Calculated properties

According to r2SCAN meta-GGA, BaCu₄Sb₂ (R3̄m) has a 5d-projected local density of states at the Fermi level per eV per barium atom of 0.84, a 3d-projected local density of states at the Fermi level per eV per copper atom of 0.085, a 5s-projected local density of states at the Fermi level per eV per antimony atom of 0.011 and a 5p-projected local density of states at the Fermi level per eV per antimony atom of 0.32.
At the r2SCAN meta-GGA level, Sc₂ZnAl₃ (P6₃/mmc) shows a 3d-projected local density of states at the Fermi level per eV per scandium atom of 1.26, a 3d-projected local density of states at the Fermi level per eV per zinc atom of 0.024 and a 3p-projected local density of states at the Fermi level per eV per aluminum atom of 0.26.
At the r2SCAN meta-GGA level, Sr₂MgAu₄In₃ (P4̄m2) shows a 4d-projected local density of states at the Fermi level per eV per strontium atom of 0.67, a 5d-projected local density of states at the Fermi level per eV per gold atom of 0.094, a 5s-projected local density of states at the Fermi level per eV per indium atom of 0.060 and a 5p-projected local density of states at the Fermi level per eV per indium atom of 0.83.
According to r2SCAN meta-GGA, ZrTi₆Sb₆ (P6/mmm) has a 4d-projected local density of states at the Fermi level per eV per zirconium atom of 0.51, a 3d-projected local density of states at the Fermi level per eV per titanium atom of 0.61, a 5s-projected local density of states at the Fermi level per eV per antimony atom of 0.009 and a 5p-projected local density of states at the Fermi level per eV per antimony atom of 0.10.